- PbSnTe2 [P4/mmm]: r²SCAN+rVV10 volume 33 Å³/atom